Simulation summary

* SrNiAgGe in P4/nmm: r2SCAN DOS at the Fermi level 0.70 per eV per atom
* Sn6Te5S in C2/m: r2SCAN+rVV10 DOS at the Fermi level 0.006 per eV per atom
* RaCo2N2 in I4/mcm: r2SCAN DOS at the Fermi level 0.21 per eV per atom
* La2VZnN in P4/mmm: r2SCAN DOS at the Fermi level 0.51 per eV per atom
* CaZnAl in Imm2: r2SCAN DOS at the Fermi level 0.37 per eV per atom
* Sr2Rh3PdGa4 in P-4m2: r2SCAN DOS at the Fermi level 0.39 per eV per atom
* RhZn2In in I4/mmm: r2SCAN DOS at the Fermi level 0.27 per eV per atom
* HfPd4Au5 in P-1: r2SCAN DOS at the Fermi level 0.34 per eV per atom
* Ru2WAl in P4/mmm: r2SCAN DOS at the Fermi level 0.52 per eV per atom
* Sc4Zr9Zn11 in Cmmm: r2SCAN DOS at the Fermi level 0.57 per eV per atom
* Ca5Ga2 in Ibam: r2SCAN DOS at the Fermi level 0.22 per eV per atom
* Sc4Ir2PdGa in R-3m: r2SCAN DOS at the Fermi level 0.52 per eV per atom
* Sc4Os7Ge6 in Im-3m: r2SCAN DOS at the Fermi level 0.87 per eV per atom
* Cs2BaOs3O12 in R-3m: r2SCAN DOS at the Fermi level 0.13 per eV per atom
* Ta3Mo13 in Amm2: r2SCAN DOS at the Fermi level 0.48 per eV per atom
* Ca3Au in Pnma: r2SCAN DOS at the Fermi level 0.87 per eV per atom
* La4Fe3Al16 in P4/mmm: r2SCAN DOS at the Fermi level 0.31 per eV per atom
* Na2Mg2F7 in Fd-3m: r2SCAN DOS at the Fermi level 1.08 per eV per atom
* Ni3AuGa2 in P4/mmm: r2SCAN DOS at the Fermi level 0.46 per eV per atom
* SrNi2Al9 in I41/amd: r2SCAN DOS at the Fermi level 0.35 per eV per atom
* ZrPd3Al2 in P4/mmm: r2SCAN DOS at the Fermi level 0.50 per eV per atom
* RbEuS2 in R-3m: r2SCAN+rVV10 DOS at the Fermi level 0.66 per eV per atom
* Sc4PdZnGa2 in R-3m: r2SCAN DOS at the Fermi level 0.45 per eV per atom
* CuZn2 in Pnma: r2SCAN DOS at the Fermi level 0.22 per eV per atom
* Zr4SbN2S in P-6m2: r2SCAN DOS at the Fermi level 0.31 per eV per atom
* SrCoAl2 in Cmcm: r2SCAN DOS at the Fermi level 0.49 per eV per atom
* HfMnPt2 in P4/mmm: r2SCAN DOS at the Fermi level 0.32 per eV per atom
* YHfRu2 in P4/mmm: r2SCAN DOS at the Fermi level 0.38 per eV per atom
* Ca2LaMg in P4mm: r2SCAN DOS at the Fermi level 0.81 per eV per atom
* Zr4ZnGeC2 in P-6m2: r2SCAN DOS at the Fermi level 0.50 per eV per atom
* Sr2CaZn2Ge2 in R-3m: r2SCAN+rVV10 DOS at the Fermi level 0.32 per eV per atom
* MoNiPt in Imm2: r2SCAN DOS at the Fermi level 0.64 per eV per atom